Computed values

Q: What does r²SCAN give for a free-standing 0.46 nm diameter [10-10] nanowire of TaN (P-6m2) (8 atoms per repeat, as Ta4N4) (remark: this method missed its lab check on elements' work functions; partly reconstructed from the ideal cut; counted from a Fermi level inside its gap)?
A: The Φ is 3.97 eV.

Q: What does RPBE//r2SCAN+rVV10 give for initially unpassivated copper (100) surface with chlorine adsorbed to an areal density of 1.0 atoms/nm² (A = 1.01 nm² per surface cell) (remark: r2SCAN+rVV10 missed its lab check on level shifts)?
A: The electron work function is 4.44 eV and the shift in work function (ΔΦ) caused by the surface modification is 0.10 eV.

Task: estimate the r2SCAN+rVV10 result for pseudomorphic Nb on Ag(111) (1 monolayer).
Answer: electron work function 5.01 eV, shortest distance between the first layer and substrate Ag atoms 2.96 Å, Bader charge q per atom, first atomic layer 0.24 e, size of the outermost atomic layer's Hirshfeld spin moment, per atom 0.36 μB and surface d-band center vs. EF, top layer 0.64 eV

Task: estimate the rev-vdW-DF2 result for single Al atom on freestanding 1H-NbS2 monolayer with one S vacancy in the top S layer (relaxed adsorption geometry, approach from above, periodic sheet of 47 atoms).
Answer: adatom-side work function 5.74 eV

Task: estimate the RPBE//r2SCAN+rVV10 result for initially unpassivated iridium (111) surface with hydrogen adsorbed to an areal density of 3.9 atoms/nm² (A = 0.76 nm² per surface cell) (remark: r2SCAN+rVV10 missed its lab check on level shifts).
Answer: electron work function 5.29 eV and shift in work function (ΔΦ) caused by the surface modification -0.06 eV

Task: estimate the RPBE on rescaled r2SCAN geometries result for a freestanding 1.12-nm-thick (110)-oriented thin film of cubic molybdenum (Mo) (Im-3m) (5 atomic layers thick, top surface covered by an ordered nitrogen overlayer at 7.1 atoms nm⁻²) (remark: this method missed its lab check on elements' work functions).
Answer: mean work function φ (upper and lower surfaces) 4.87 eV

Q: What does PBEsol on rescaled r2SCAN geometries give for a free-standing 4.03 nm thick (111) film of Ag (Fm-3m) (17 atomic layers) (remark: this method missed its lab check on elements' work functions)?
A: The Φ is 4.57 eV.

Q: What does r²SCAN give for a freestanding 0.76-nm-thick (100)-oriented thin film of cubic metallic rhodium (Rh) (Fm-3m) (4 atomic layers thick, top surface covered by an ordered hydrogen overlayer at 6.9 atoms nm⁻²) (remark: this method missed its lab check on elements' work functions; magnetic here, unlike the bulk, perhaps spuriously)?
A: The mean work function φ (upper and lower surfaces) is 5.23 eV.